Simulation summary

Ga5Zn3 [#166] was studied in MACE-MPA-0 (machine-learned potential), where its C44 equals 15.09 GPa, its Poisson's ratio (Voigt–Reuss–Hill average) equals 0.426, its polycrystalline longitudinal sound velocity equals 3.111 km/s, its polycrystalline transverse sound velocity equals 1.116 km/s and its Debye temperature (elastic) equals 145.0 K.
Within HISS+SOC, Ni3RuY2 [#166] is found to have a lowest ω_opt(Γ) (< 0 if imaginary) of 99.76 cm-1.
Within rMGGAC, IrTeI [#156] is found to have a directionally averaged hole effective mass (harmonic mean) of 1.191 m₀.
AlHg2CuS4 [#82] was studied in B3PW91, where its volume per atom equals 22.1 Å3/atom.
Within DD-RSH-CAM, AlB3N4 [#215] (-1% uniaxial strain along [110]) is found to have a calculated E_g (direct) of 5.733 eV.
lithium monouranate [#139] was studied in r²SCAN+D3(BJ), where its lowest ω_opt(Γ) (< 0 if imaginary) equals -234.0 cm-1, its ⟨ε_∞⟩ equals 3.838, its orientationally averaged refractive index in the long-wavelength limit equals 1.959 and its optical anisotropy Δn (n_e − n_o) equals -0.252.
ordered Hf0.5Zr0.5S1.5Te0.5 [#156] was studied in rVV10, where its incompressibility equals 35 GPa.
Within hybrid DFT (HSE06), BaMgIn3 [I-4m2] (remark: without LO-TO splitting) is found to have a highest optical phonon frequency at Γ of 191 cm-1.
ordered Sn0.25Ge0.75 [#63] was studied in DFT-LDA, where its average DOS within approximately ±0.2 eV of the Fermi level equals 0.044 states/eV per atom.
Within DFT (r2SCAN), AuAgPt2 [#10] (+1% biaxial strain in the (001) plane) is found to have a longest Ag–neighbour distance in the first coordination sphere of 2.866 Å and a strain component in the direction normal to (001) of -0.996 %.
Within r²SCAN+D3(BJ), SnZnCdSe4 [#82] is found to have a static dielectric constant of 10.4.
Within optB88-vdW, NbTiS3Se [#8] is found to have an average DOS within approximately ±0.2 eV of the Fermi level of 0.472 states/eV per atom.
Within HSEsol+SOC, ordered In0.25Ga0.75P0.75Sb0.25 [#156] (-0.8% biaxial strain in the (11-20) plane) (remark: doubtful: the gap is so narrow that the bands may be crossed or inverted) is found to have a calculated E_g (direct) of 0.096 eV.
BiNaOTe [#129] was studied in DFT (r2SCAN), where its mass density equals 6.911 g/cm³, its average nearest-neighbor distance ⟨d_NN⟩ equals 2.691 Å, its unit cell dimension a equals 4.197 Å, its lattice constant c equals 10.25 Å and its mean bond length between the Na site and its 8 nearest neighbours equals 2.993 Å.
Within PET-MAD-S 1.6 (machine-learned potential), WCd2MgO6 [#146] (+3% shear strain between [0001] and [11-20]) is found to have an energy relative to the unstrained structure of 2.150 meV atom⁻¹ and a shearing stress of 2.013 GPa.
Within PET-MAD-S 1.6+D3(BJ) (machine-learned potential), Ag2CuK3C6 [#12] is found to have a formation energy of 0.29 eV atom⁻¹.
ScInW2O8 [P-3m1] was studied in DFT (PBEsol), where its formation energy equals -2.30 eV atom⁻¹.
Within GW (G0W0 from HSE06), PbGe2Br6 [C2/m] is found to have a calculated E_g (direct) of 3.630 eV.
ordered Ge0.25Si0.75C [#115] (+1.5% uniaxial strain along [001]) was studied in DFT (r2SCAN), where its avg. transverse strain ε_T equals -0.355 %.
CuCo3Ti4 [#47] was studied in DFT (PBEsol), where its polycrystalline longitudinal sound velocity equals 5.888 km/s, its polycrystalline transverse sound velocity equals 2.651 km/s and its Debye temperature (elastic) equals 379.1 K.
Within DFT (PBEsol), Ca2Cu2PAs [P-6m2] (-1.6% uniaxial strain along [1-100]) is found to have an average DOS within approximately ±0.2 eV of the Fermi level of 0.184 states/eV per atom, an energy relative to the unstrained structure of 2.590 meV atom⁻¹ and a σ_uniaxial (tensile > 0) of -2.735 GPa.
Within AM05, MgNa2KH5 [#71] is found to have a formation energy of -0.17 eV atom⁻¹.
Within HSE06+D3, sulfurous anhydride [#41] (at 1 GPa) is found to have a lowest ω_opt(Γ) (< 0 if imaginary) of 57.83 cm-1.
Zn4AuZr [#191] was studied in hybrid DFT (HSE06), where its lowest ω_opt(Γ) (< 0 if imaginary) equals 62.72 cm-1.